B3 AlSb, Co_{Al}, with the pure elements as reservoirs / HSE (remark: a hybrid suits this metal reservoir poorly; not checked against measurements) / E_form (EF at midgap) 0.63 eV / energetically most favorable charge state, Fermi level halfway between VBM and CBM -1 e / charge-state 0 formation energy (EF at the VB maximum) 1.31 eV / charge-state -1 formation energy (EF at the VB maximum) 1.50 eV / charge-state -2 formation energy (EF at the VB maximum) 3.24 eV
4-formula-unit SrTiO3 perovskite supercell with 1 Zr substituted for Ti, (001) film at +3% biaxial strain, space group P1, pseudocubic axes a ≤ b / PBEsol on r²SCAN+rVV10 geometries (remark: this method missed its lab check; for one orientation of the dopants; its symmetry isn't settled) / ε∞,aa 5.24 / b-axis optical permittivity 5.24 / clamped-ion dielectric constant in the c direction 5.55
first intermediate in the aqueous cleavage of the Si-N bond of Si(NH2)3-N(CH3)SiH3 (a cluster model of SiCN) by water, 3 further explicit waters, in pure water, associative path; at this point: adduct / B3LYP-D4/C-PCM / length of the Si–N bond to the leaving group 1.752 Å / interatomic distance between Si and O in the new bond 1.757 Å / ∠(new bond, bond to LG) 96 degrees
w-AlN with 16.7% La on the cation sublattice, ordered as complete columns parallel to c, stress-free, Al40La8N48 cell, lowest unconstrained path found for polarization reversal in 48 formula units / r²SCAN+rVV10 / volume per cation at the transition state 24.11 Å3 / c/a at the transition state 1.618 / calculated electronic band gap (at the transition state) 2.72 eV
amorphous InGaZnO_x (In/Ga/Zn molar ratio 5/1/6), O atom (bonded to 3 In and 1 Ga; 3.90 Å from the defect) at interstitial H (charge +1; as a hydroxyl; nearest metals Zn at 2.4 Å, Zn at 2.5 Å, In at 2.5 Å, Zn at 2.5 Å and Ga at 2.6 Å) / HSE06 on r²SCAN geometries (remark: such values missed their lab check; a learned potential made the glass) / nuclear quadrupole coupling constant C_Q of ¹⁷O 2.57 MHz
Sc-O bond breaking by HF(aq) in Sc2O3 modeled as a Sc(OH)2(H2O)-OSc(OH)2(H2O) cluster, 3 further explicit waters, etchant at 1 mol/L, a path on which the metal first binds the new group / ωB97M-V/SMD//B3LYP-D4 (remark: this method missed its lab check; includes the metal's uptake of water; the metal may hold too few waters; forms with a further bridge, which can be much lower, were left out) / ΔG of the product complex vs. separated reactants (25 °C) -96.5 kJ mol⁻¹
wurtzite OZn (P63mc, hexagonal), (N_{O}–Li_{Zn}) defect complex, charge -1, C3v symmetry, local vibrational mode: the highest of 4, 2-fold degenerate / HSE06 at r²SCAN's lattice (remark: its lab check passed, but had no case like this) / harmonic vibrational wavenumber 631 1/cm
aqueous cleavage of the Ti-N bond of Ti(OOH)(OH)2-NHTi(OH)3 (a cluster model of titanium nitride in peroxide) by water, 3 further explicit waters, in pure water, hydrolysis / ωB97M-V/SMD//B3LYP-D4 (remark: this method missed its lab check; the metal has fewer neighbors than in many solids, so may react far more easily than its film; the metal may hold too few waters; ωB97M-V's barriers on metals are below measured ones; forms with a further bridge, which can be much lower, were left out) / Gibbs free energy barrier at 25 °C (largest rise from the reactants or any preceding minimum) 23.2 kJ mol⁻¹ / log₁₀(k_TST/s⁻¹) per bond (pure H₂O, 25 °C) 8.7
hydrogen outdiffusion at the copper (110) surface, 1.8 H atoms/nm², from its most stable site up to 2.15 Å deep to that on the surface, no tunneling / r²SCAN+rVV10 + harmonic transition-state theory on rescaled rev-vdW-DF2 geometries and vibrations / rate constant at 200 °C expressed as log₁₀(k/s⁻¹) 8.0 / rate constant at 300 °C expressed as log₁₀(k/s⁻¹) 8.9 / rate constant at 400 °C expressed as log₁₀(k/s⁻¹) 9.5
4H-SiC (P63mc), C on Si's site next to a vacancy of Si, 4H polytype, charge -2, spin 1, on the hexagonal site of Si and the quasi-cubic site of Si, about C1 symmetry, nucleus: C with 3 Si at 1.82 to 1.83 Å, 3.42 Å from the atom with the most spin / HSE / smallest-magnitude principal value of the ¹³C hyperfine tensor 29.6 MHz / intermediate-magnitude principal value of the ¹³C hyperfine tensor 30.1 MHz / largest-magnitude principal value of the ¹³C hyperfine tensor 104 MHz / core-polarization contribution to the ¹³C isotropic hyperfine coupling constant -28.5 MHz
HCOOH adsorbed on bare CoSi2(111), ending in a Si-Co-Si trilayer, coverage 0.91 per nm², intact / r²SCAN+rVV10 (remark: at best metastable, as a reacted form is lower in r2SCAN+rVV10) / net charge of the adsorbed species by Bader partitioning -0.19 e / change in work function on adsorption (ΔΦ) -0.94 eV
amorphous HfO2 with 6.7 OH/nm², reaction O-H* + Ru(tmm)(CO)3 → O-Ru(CO)3(tmm·H)* (Ru(tmm)(CO)3 = tricarbonyl(trimethylenemethane)ruthenium) at a full inhibitor layer of 3-hexyne (bound by hexyne + H* → C6H11*; 2.5 per nm²), less one molecule per cell,, 1.19 nm² cell / HSE06-D3(BJ)//r²SCAN+rVV10 (remark: not checked against measurements; one patch of a glass that a learned potential made) / reaction energy from the separated reactants to the adsorbed products -0.22 eV
ordered Sc0.125Al0.875N (Cm, monoclinic), O_{N}, an ordered alloy, on the 2a site with 3 Al + 1 Sc neighbours at a mean 1.92 Å / HSE (remark: a lower state may be missing; a charge may not be stable; the host's gap may be too narrow; this method missed its lab check) / transition level ε(+/0) measured from the VBM 4.79 eV / transition level ε(+/0) measured down from the CBM 0.59 eV / transition level ε(0/-) measured from the VBM 5.02 eV / transition level ε(0/-) measured down from the CBM 0.36 eV
GaInO4Zn (P2/m, monoclinic), (V_{O}–N_{O}) defect complex, Ga and Zn ordered in rows, charge -1, C1 symmetry, local vibrational mode: the only one, mainly a stretch of Ga-N / r²SCAN (remark: its lab check passed, but had no case like this) / harmonic vibrational wavenumber 759 1/cm / ν̃_harm (¹⁴N → ¹⁵N at the defect's N) 738 1/cm
parallel bilayer of boron phosphide on WS2 in AbA Bc stacking, sites lettered from the bottom, anions in capitals, strained to a common lattice / rev-vdW-DF2 (remark: not checked against measurements) / electrostatic potential difference (vacuum above minus vacuum below) 185.8 mV / in-plane rigid-layer mode frequency 29.4 1/cm / interlayer breathing frequency ωLB in the rigid-layer model 57.7 1/cm
decomposition of chemisorbed or physisorbed CH2C(NH2)NH2 to surface-bound CH2C(NH)NH2 and H on Ni/Si-terminated NiSi(111) / optB88-vdW//rev-vdW-DF2 (remark: the same calculation in rev-vdW-DF2 missed its lab check; the surface itself rearranges) / reaction barrier measured from the adsorbed reactant 0.79 eV / transition-state energy referenced to the vapour-phase reactant -1.40 eV
gaseous Bi(NMe2), name: (dimethylamido)bismuth / PBE0-D3(BJ)//ωB97X-D3(BJ) (remark: the singlet is spin-contaminated, so the true gap may differ much; a ground state's spin is unsure) / singlet energy relative to the triplet (without ZPE) 0.16 eV
otherwise H-covered Si(110), reaction Si2H6(g) → SiH3* + SiH3* (dissociative adsorption; SiH3 goes to the Ge atom and SiH3 to the Si atom) at two bonded surface atoms (bare Si and bare Ge), 1.25 nm² cell / HSE06-D3(BJ)//r²SCAN+rVV10 (remark: not checked against measurements) / binding energy before reaction (negative if bound) -0.62 eV / energy of reaction, from isolated reactants to product -2.48 eV
amorphous In-Ga oxide (In:Ga = 3:1), Ga atom (bonded to 4 O; 3.15 Å from the defect) at interstitial H (charge -1; as a hydroxyl; nearest metals In at 2.6 Å, Ga at 2.8 Å, Ga at 2.8 Å, In at 2.9 Å and Ga at 3.0 Å) / r²SCAN (remark: not checked against measurements; a learned potential made the glass; it may ionize in a larger cell; metals trap two of the electrons, and in HSE06 such forms are almost never as stable as charge +1; without the cell's charged background, about 0.2 eV higher per unit of positive charge; with the core hole its sign may differ) / initial-state Ga 1s core-level binding energy shift relative to the Ga average in the defect-free film 0.33 eV / initial-state chemical shift of the Ga 1s XPS binding energy from the same atom's defect-free value 0.01 eV
clean Cu(111) vs. amorphous SiO2 with 4.1 OH/nm², initial uptake of (cyclopentadienyl)tris(dimethylamido)hafnium after the inhibitor methanesulfonic acid (100 Pa; a layer with a one-molecule gap in each cell wherever it stays), precursor at 10 Pa / transition-state theory on rev-vdW-DF2//r²SCAN+rVV10 (no better than guessing on published processes) (remark: this method missed its lab check on sticking probabilities; first steps on ideal surfaces, not a film's selectivity; one patch of a glass that a learned potential made; the slab has a lower form; this approach missed its lab check on selectivity; uptake on Cu(111) is rough; uptake on SiO2 is rough) / log10 of the ratio of the uptake rate on Cu(111) to that on SiO2 at 150 °C 4.5
β-Si3N4(0001) with 6.0 OH/nm² and 6.0 NH/nm², bis(ethylcyclopentadienyl)ruthenium adsorbed on a full inhibitor layer of (dimethylamino)trimethylsilane (bound by SiMe3(NMe2) + H* → SiC3H9* + C2H7N; 2.0 per nm²), 1.50 nm² cell, gas at 10 Pa / transition-state theory on r²SCAN+rVV10 (remark: not checked against measurements; the slab has a lower form; with estimated vibrations) / lg θeq for molecular adsorption at 250 °C, with no reactions considered -9.0
α-Al2O3 (R-3c), In on Al's site, charge -2, In relaxed off the site, no free-carrier scattering, 1e20 defects/cm³ / PBEsol (partly with r²SCAN force constants) + T-matrix and Boltzmann transport (remark: the same calculation in r2SCAN missed its lab check on dopants that give free carriers) / mean phonon-defect scattering rate at 2 THz (mass perturbation only) 1.2 ns⁻¹ / mean phonon-defect scattering rate at 3 THz (mass perturbation only) 11 ns⁻¹ / mean phonon-defect scattering rate at 4 THz (mass perturbation only) 100 ns⁻¹ / mean phonon-defect scattering rate at 6 THz (mass perturbation only) 130 ns⁻¹ / mean phonon-defect scattering rate at 8 THz (mass perturbation only) 72 ns⁻¹ / mean phonon-defect scattering rate at 12 THz (mass perturbation only) 38 ns⁻¹
W(110) with a terrace Cl density of 3.5 per nm², etch step *WCl + *Cl → WCl2(g) (the W is an adatom, and takes Cl from the terrace), 1.13 nm² cell / transition-state theory on rev-vdW-DF2//r²SCAN+rVV10 (remark: not checked against measurements; the products lie above the transition state) / log10 of the rate coefficient for barrier crossing in s⁻¹ at 25 °C 2.5 / log10 of the rate coefficient for barrier crossing in s⁻¹ at 250 °C 6.9 / log10 of the rate coefficient for barrier crossing in s⁻¹ at 600 °C 9.2
benzene adsorbed on bare C54-TiSi2(001), coverage 0.64 per nm², intact / r²SCAN+rVV10 (remark: not checked against measurements; the thin slab distorts; the surface is metastable, as it has a lower form) / adsorption energy (negative if bound) -0.75 eV